Simulation summary

Crystal & Symmetry & Case & Theory & Result \\
\hline
D019 Mg$_{3}$Y & - & Mn incorporated on the Mg sublattice (Mn$_{Mg}$), 1 in every 18 substituted & DFT-PBEsol & substitution energy E$_{sub}$ 1.21 eV \\
ScAl5N6 & P-4m2 & neutral Sc vacancy, 48-atom cell, from the pure elements & PET-OMat-S+D3(BJ) (machine-learned potential) & ΔE$_{f}$ 8.93 eV \\
Ti2RuRh & Fm-3m & (110) surface, 4.3 Å film & hybrid DFT (HSE06) & DOS near E$_{F}$ (about ±0.2 eV) 0.550 states/eV per atom \\
TaPd$_{7}$ & C2/m & - & vdW-DF3-opt1 & DOS near E$_{F}$ (about ±0.4 eV) 0.626 states/eV per atom \\
Janus SnSSe & P3m1 & sheet, 3 layers & rev-vdW-DF2 & harmonic average of the effective mass of holes over crystal directions 0.416 m₀ \\
VGeO$_{4}$ & I4$_{1}$md & (110) surface, d$_{slab}$ = 6.6 Å & DFT-PBEsol & magnetic moment per atom 0.17 Bohr magnetons per atom \\
C$_{2}$NH$_{8}$Br & P2$_{1}$/m & Se incorporated on the Br sublattice (Se$_{Br}$), 1 in every 4 substituted & rVV10 & total magnetic moment per cell 1 Bohr magnetons; largest atomic spin magnetic moment 0.487 Bohr magnetons \\
Ag$_{2}$TcI$_{6}$ & R-3 & 2D form, 1L nanosheet & rev-vdW-DF2 & work function Φ 5.43 eV \\